Ag4Se3S in Pm
functional: DFT (PBEsol)
ΔHf: -0.02 eV atom⁻¹

MnReRh4Al6 in I4/mmm
functional: DFT (PBEsol)
ΔHf: -0.77 eV atom⁻¹

TiMoN2 in I41/amd
functional: HSE06 hybrid DFT
remark: doubtful: it includes the strain energy of another functional's geometry
ΔHf: -0.92 eV atom⁻¹

AuGeSiP3 in Cm
functional: OFR2
ΔHf: -0.08 eV atom⁻¹